Computed values

Q: What does r²SCAN give for ZrRu2Zn (P4/mmm, #123)?
A: The mean Bader charge (Zr) is 1.57 e, the mean Bader charge (Ru) is -0.85 e and the mean Bader charge (Zn) is 0.13 e.

Task: estimate the r²SCAN result for YHfIn6 (P4/mmm, #123).
Answer: mean Bader charge (Y) 1.46 e, mean Bader charge (Hf) 1.11 e and mean Bader charge (In) -0.43 e

Task: estimate the r²SCAN result for CaCd2As2 (P-3m1, #164).
Answer: mean Bader charge (Ca) 1.46 e, mean Bader charge (Cd) 0.50 e and mean Bader charge (As) -1.24 e

Task: estimate the r2SCAN+rVV10 result for Sr8PdCu2 (C2/m).
Answer: mean Bader charge (Sr) 0.70 e, mean Bader charge (Pd) -2.29 e and mean Bader charge (Cu) -1.64 e

Task: estimate the r²SCAN result for Pd6CuZn2 (Fmmm, #69).
Answer: mean Bader charge (Pd) -0.22 e, mean Bader charge (Cu) 0.24 e and mean Bader charge (Zn) 0.54 e

Task: estimate the r²SCAN result for Ba2Pd2Pt (Immm).
Answer: mean Bader charge (Ba) 1.21 e, mean Bader charge (Pd) -0.69 e and mean Bader charge (Pt) -1.03 e

Task: estimate the r²SCAN result for Cu2MgSnSe4 (I-4).
Answer: mean Bader charge (Cu) 0.43 e, mean Bader charge (Mg) 1.64 e, mean Bader charge (Sn) 1.22 e and mean Bader charge (Se) -0.93 e

Task: estimate the r²SCAN result for ThRu4Sb12 (Im-3, #204).
Answer: mean Bader charge (Th) 1.82 e, mean Bader charge (Ru) -0.55 e and mean Bader charge (Sb) 0.03 e

Task: estimate the r²SCAN result for MgCu4Zn8 (I4/mmm, #139).
Answer: mean Bader charge (Mg) 1.61 e, mean Bader charge (Cu) -0.32 e and mean Bader charge (Zn) -0.04 e

Task: estimate the r2SCAN+rVV10 result for CrV2Se4S2 (P3m1).
Answer: mean Bader charge (Cr) 1.35 e, mean Bader charge (V) 1.35 e, mean Bader charge (Se) -0.67 e and mean Bader charge (S) -0.69 e

Task: estimate the r²SCAN result for HfZrO (P3m1, #156).
Answer: mean Bader charge (Zr) 1.09 e and mean Bader charge (O) -1.51 e

Q: What does r²SCAN give for TaVGe4 (C2/m, #12)?
A: The mean Bader charge (Ta) is 0.99 e, the mean Bader charge (V) is 0.95 e and the mean Bader charge (Ge) is -0.49 e.